First-principles data

gas-phase ligand exchange Ga(CH3)3 + Al(N(CH3)2)3 → Ga(N(CH3)2)(CH3)2 + Al(N(CH3)2)2(CH3)
functional: ωB97X-D3(BJ)
r_Ga–N (new bond in product 1): 1.83 Å
MBO of the newly formed Ga–N bond in product 1: 1.11
Hirshfeld stockholder charge on the first product's gallium atom: 0.51 e
distance between the newly bonded Al and C atoms in the second product: 1.95 Å
Mayer bond index for the Al-C bond formed in the second product: 1.10
net charge on Al in the second product from Hirshfeld population analysis: 0.57 e